Computed values

According to DFT (PBEsol), Ti6Ga2C (Fm-3m) has a magnetic moment of 0.21 μB/atom.
According to evGW0@r2SCAN, rhombohedral Mg3Al2O6 (magnesium aluminum oxide) (R3m, no. 160) has a calculated smallest direct gap of 6.403 eV.